At the harmonic transition-state theory on rev-vdW-DF2 level, the reaction CoCp(CO)2* → Co(cyclo[CCHCHCHCH])(CO)2* + H* on Al/Co-terminated CoAl(110) (remark: this method missed its lab check on barriers; it probably has a faster way to split) shows a log10 of the backward rate constant in s⁻¹ (300 °C, per site at unit coverages) of 7.0 and a log10 of the reaction probability per collision from the gas (300 °C) of 0.0.
At the DFT-HSE06 level, F on O's site next to N on O's site in HfO2 (space group Pca21) (in its lowest form at each charge) (remark: its two charges lie on unlike sites or axes; not checked against measurements) shows a transition level above the valence band top at a hydrostatic volume change of -1.5% (0/-2) of 5.715 eV, a transition level above the valence band top at a hydrostatic volume change of +1.5% (0/-2) of 5.598 eV, a transition level above the valence band top at -2% biaxial strain in the (001) plane (0/-2) of 5.627 eV, a transition level above the valence band top at +2% biaxial strain in the (001) plane (0/-2) of 5.609 eV, a transition level above the valence band top at -1% strain under uniaxial stress along [100] (0/-2) of 5.649 eV and a transition level above the valence band top at +1% strain under uniaxial stress along [100] (0/-2) of 5.658 eV.
According to DFT-r2SCAN, a Zn atom (bonded to 3 O; to 4 O without the defect; 2.14 Å from the defect) at an O vacancy (charge 0; the missing O was bonded to 2 In and 2 Zn; nearest metals In at 2.1 Å, Zn at 2.1 Å, Zn at 2.6 Å, In at 3.2 Å and In at 3.5 Å) in amorphous In-Ga-Zn-O (In:Ga:Zn = 4:2:3) (remark: such values missed their lab check; a learned potential made the glass; it may ionize in a larger cell; includes a lasting rearrangement of the glass) has a quadrupole coupling C_Q of ⁶⁷Zn of 53.2 MHz and a field-gradient asymmetry η of 0.63.
According to DFT-r2SCAN, Ti on the Ni site at the (110) twin boundary in MnP-type NiSi (substituting on the most compressed Ni site, one solute atom per 0.68 nm²) (remark: not checked against measurements) has a segregation energy from a substitutional site in bulk NiSi (negative if bound) of -0.13 eV.
At the DFT-PBEsol level, the band of the Si-O stretch of OH bonded to Si (mixed with the bend of OH bonded to Si; motion of the slab's own bonds; the higher in wavenumber of 2 such; one mode per cell) at the reacting site after the step O-H* + HfCl4 → O-HfCl3* + HCl on a-SiO2 terminated by OH at an areal density of 4.1 nm⁻² (1.5 nm² cell) (remark: not checked against measurements; one small patch, and a learned potential made the glass; the product may have lower forms) shows an infrared intensity (per cell, field normal to the surface) of 18 km/mol.
At the r²SCAN+rVV10 level, the etch step (*Si)(*SiH)SiF2 + H2O(g) → (*Si)SiF2(OH) + *SiH2 (H2O breaking the Si-Si chain bond; once the site has reacted with 1 HF) on (110) surface of silicon with one H atop every top-layer Si atom (1.25 nm² cell) (remark: not checked against measurements) shows an adsorption energy before reaction (negative if bound) of -0.25 eV, a reaction energy (from the separated reactants to the product) of -0.21 eV and a reaction energy (from the separated reactants to the product, at the best site found) of -0.50 eV.
At the PBEsol ΔSCF on r²SCAN+rVV10 geometries level, a C atom (in C14H17Ru; bonded to 2 H and C, and to Ir of the surface) of the adsorbed product of the step Ru(EtCp)2 → C14H17Ru* + H* (Ru(EtCp)2 dissociates at a C-H bond of an ethyl's CH3) on bare Ir(111) slab (coverage 0.98 per nm²) (remark: not checked against measurements; the product may have lower forms) shows a core-level C 1s binding-energy shift (relative to C bonded to 2 H and 2 C in gaseous Ru(EtCp)2, after adding the adsorbate-free surface's work function) of -1.57 eV.
At the ωB97M-V/C-PCM//B3LYP-D4 level, Si-N bond breaking by H2O, with assistance from H3PO4, in the water-solvated Si(CH3)2(NH2)-NHSiH3 cluster model of SiCN (3 further explicit waters, etchant at 1 mol/L, an alternative to the lowest path found, associative path) (remark: this method missed its lab check; ωB97M-V's Si-N barriers are far below those from measured etch rates) shows a Gibbs energy barrier at 25 °C (largest rise from the reactants or any minimum reached first) of 54.1 kJ/mol.
According to ωB97M-V/C-PCM//B3LYP-D4 with no outer waters, the aqueous equilibrium [WOF3(OH)(H2O)] + HF ⇌ [WOF4(H2O)] + H2O (remark: not checked against measurements, and ωB97M-V/SMD's mean absolute error on binding constants is 8.1 log units) has a log10 of the equilibrium constant at 25 °C of 1.7.
At the DFT-r2SCAN level, wurtzite Al0.67Sc0.33N with B on 16.7% of the cation sites ((0001) film at -3% biaxial strain, one quasi-random Al24Sc16B8N48 cell, single domain) (remark: not checked against measurements) shows an elastic constant C11 of 313 GPa, an elastic constant C12 of 175 GPa, an elastic constant C13 of 127 GPa, an elastic constant C33 of 260 GPa and an elastic constant C44 of 76 GPa.
At the r²SCAN-D4//ωB97X-D3(BJ) level, gaseous GaMe3(AsH3) (name: (arsine)trimethylgallium) (remark: not checked against measurements) shows a vertical ionization energy of 8.67 eV and an adiabatic ionization energy of 7.80 eV.
According to scalar-relativistic Hartree-Fock, the Tc + Os system (two neutral atoms in free space) (lowest electronic state found, relative to the separate atoms) (remark: not checked against measurements) has an interaction energy (0.8 Å apart) of 662.1 eV, an interaction energy (0.9 Å apart) of 390.9 eV and an interaction energy (1 Å apart) of 233.9 eV.